First-principles data

At the GGA-PBE level, MgZnGeO4 (I212121, #24) (uniaxially strained by +2.4% along [010]) shows a maximum distance from Mg to its first-shell neighbors of 1.990 Å and a strain averaged over the two transverse directions of -0.931 %.

According to GGA-PBEsol, thortveitite-type magnesium pyroarsenate (uniaxially strained by +0.8% along [100]) has a maximum distance from Mg to its first-shell neighbors of 2.182 Å and a strain averaged over the two transverse directions of -0.243 %.

At the GGA-PBEsol level, MgTiGeO5 (Amm2, #38) (ε_biax = +2.4% in the (010) plane) shows a maximum distance from Mg to its first-shell neighbors of 2.302 Å and a strain along the (010) plane normal of -2.249 %.